Calculated properties

At the HISS level, fluorine incorporated in place of oxygen in an amorphous In-Zn-O network (In-to-Zn ratio of 1 to 2) (at an O site with original Zn–O bonds of 1.96 and 2.03 Å and In–O bonds of 2.06 and 2.46 Å) (remark: a learned potential made the glass; not checked against measurements; one site in one model) shows a transition level below conduction band (+1/-1) of -0.50 eV.
According to DD-PBE0, interstitial H in amorphous In-Ga-Zn oxide (In:Ga:Zn = 3:2:1) (174-atom sample no. 8) (remark: a learned potential made the glass; not checked against measurements) has a transition level below conduction band (+1/-1, between each charge's most stable site, counting only the hydride at -1) of -0.33 eV and a transition level below conduction band (+1/-1, between each charge's most stable site) of -0.13 eV.
At the DD-PBE0 level, fluorine incorporated in place of oxygen in an amorphous In-Ga-O network (In-to-Ga ratio of 2 to 1) (at an O site with original In–O bond lengths of 2.12, 2.15, 2.24 and 2.26 Å) (remark: a learned potential made the glass; not checked against measurements; one site in one model) shows a transition level below conduction band (+1/-1) of -0.70 eV.
According to DD-PBE0, Cl on O's site in amorphous In-Ga-Zn oxide (In:Ga:Zn = 4:2:3) (mean over sites) (remark: a learned potential made the glass; not checked against measurements; some of its traps are shallow in r2SCAN, and may ionise in a larger cell) has a transition level below conduction band (+1/-1) of -0.59 eV.
At the DD-PBE0 level, N on O's site in amorphous InGaZnO4 of low density (4.75 g/cm³) (at an O site originally bonded to Ga at 1.82 Å, In at 2.15 Å, In at 2.16 Å) (remark: a learned potential made the glass; not checked against measurements, and a related check on crystals missed; a single hole may be bound too weakly; one site in one model) shows a transition level below conduction band (+1/0) of 2.60 eV, a transition level below conduction band (0/-1) of 1.28 eV, a transition level above valence band (+1/0) of 1.62 eV and a transition level above valence band (0/-1) of 2.94 eV.
At the HSE06 hybrid DFT level, oxygen interstitial (O_i) in a-In-Ga-Zn-O with In:Ga:Zn = 3:1:1 (where the defect of charge 0 is a peroxide species, first O coordinated to Ga at 1.97 Å and In at 2.19 Å, second to Zn at 2.01 Å and In at 2.20 Å) (remark: a learned potential made the glass; not checked against measurements, and a related check on crystals missed; the RPA puts such levels lower in energy; one site in one model) shows a transition level below conduction band (0/-2) of 0.38 eV.
At the HISS level, nitrogen incorporated in place of oxygen in an amorphous In-Zn-O network (In-to-Zn ratio of 1 to 5) (at an O site with original Zn–O bonds of 2.08 and 2.08 Å and In–O bonds of 2.20 and 2.31 Å) (remark: a learned potential made the glass; not checked against measurements, and a related check on crystals missed; one site in one model) shows a transition level below conduction band (+1/-1) of 1.09 eV and a transition level above valence band (+1/-1) of 1.87 eV.
At the HSE06 (relaxed in HSE06) level, oxygen interstitial (O_i) in a-In-Ga-Zn-O with In:Ga:Zn = 3:1:2 (at a site where it rests at charge 0 as a peroxide ion, with O bonded to Ga at 1.95 Å, Zn at 2.38 Å, and O bonded to Zn at 1.98 Å, In at 2.40 Å, In at 2.50 Å) (remark: a learned potential made the glass; not checked against measurements, and a related check on crystals missed; one site in one model; includes a lasting rearrangement of the glass) shows a transition level below conduction band (0/-1) of 0.26 eV, a transition level below conduction band (-1/-2) of 1.10 eV, a transition level above valence band (0/-2) of 1.70 eV, a transition level above valence band (0/-1) of 2.12 eV and a transition level above valence band (-1/-2) of 1.28 eV.
According to r2SCAN meta-GGA, a single N-for-O substitution in an amorphous oxide with cation composition In:Ga:Zn = 5:1:6 (site-averaged) (remark: a learned potential made the glass; not checked against measurements, and a related check on crystals missed; the RPA puts such levels lower in energy) has a transition level below conduction band (+1/-1) of 0.32 eV.
At the r2SCAN meta-GGA level, fluorine incorporated in place of oxygen in an amorphous Ga-Zn-O network (Ga-to-Zn ratio of 1 to 5) (site-averaged) (remark: a learned potential made the glass; not checked against measurements; some of its traps are shallow in r2SCAN, and may ionise in a larger cell) shows a transition level below conduction band (+1/-1) of -0.59 eV.
According to HISS, an interstitial O2 molecule in amorphous In-Ga-Zn oxide (In:Ga:Zn = 2:1:1) (at a site beside a void where it rests at charge 0 as a triplet O2 molecule, with O bonded to In at 2.54 Å, In at 2.57 Å, and O bonded to no metal) (remark: a learned potential made the glass; not checked against measurements, and a related check on crystals missed; one site in one model; includes a lasting rearrangement of the glass) has a transition level below conduction band (0/-2) of 1.28 eV and a transition level below conduction band (-1/-2) of 1.24 eV.
According to DD-PBE0, nitrogen incorporated in place of oxygen in an amorphous In-Ga-O network (In-to-Ga ratio of 1 to 1) (at an O site with original Ga–O bonds of 1.98 and 2.04 Å and In–O bonds of 2.16 and 2.54 Å) (remark: a learned potential made the glass; not checked against measurements, and a related check on crystals missed; a single hole may be bound too weakly; one site in one model) has a transition level below conduction band (+1/0) of 0.90 eV, a transition level below conduction band (0/-1) of 1.53 eV, a transition level above valence band (+1/0) of 2.59 eV and a transition level above valence band (0/-1) of 1.95 eV.
At the HSE06 hybrid DFT level, hydrogen interstitial (H_i) in a-In-Ga-Zn-O with In:Ga:Zn = 1:1:2 (model 8 (162 atoms/cell)) (remark: a learned potential made the glass; not checked against measurements; the RPA puts such levels lower in energy) shows a transition level below conduction band (+1/-1, between each charge's most stable site, counting only the hydride at -1) of -0.75 eV and a transition level below conduction band (+1/-1, between each charge's most stable site) of -0.32 eV.
According to HSE06 (relaxed in HSE06), N on O's site in amorphous Ga-Zn oxide (Ga:Zn = 1:1) (at an O site originally bonded to Ga at 1.83 Å, Zn at 1.97 Å, Zn at 2.07 Å, Zn at 2.31 Å) (remark: a learned potential made the glass; not checked against measurements, and a related check on crystals missed; the RPA puts such levels lower in energy; one site in one model) has a transition level below conduction band (+1/-1) of 1.32 eV.
At the r²SCAN+rVV10 level, free-standing ML h-BN containing the O_B–H adatom complex (remark: the electrons may not be bound; the conduction band edge is a weakly bound state; such values missed their lab check) shows a transition level below conduction band (-1/-2) of -0.67 eV.
At the HSE06 hybrid DFT level, a single N-for-O substitution in an amorphous oxide with cation composition In:Ga:Zn = 1:2:1 (where the host O atom was bonded to Ga at 1.95 and 1.98 Å, to Zn at 2.03 Å and to In at 2.16 Å) (remark: a learned potential made the glass; not checked against measurements, and a related check on crystals missed; the RPA puts such levels lower in energy; one site in one model) shows a transition level below conduction band (+1/-1) of 0.98 eV.